amorphous InGaZnO4 of low density (5.53 g/cm³), In atom (bonded to 5 O; 3.84 Å from the defect) at an O vacancy (charge +2; the missing O was bonded to 3 In; nearest metals In at 2.3 Å, In at 2.4 Å, In at 3.0 Å, Ga at 3.5 Å and In at 3.6 Å) | HSE06 on r²SCAN geometries (remark: such values missed their lab check, which had only other elements; a learned potential made the glass; includes a lasting rearrangement of the glass) | quadrupole coupling constant C_Q of ¹¹⁵In 183 MHz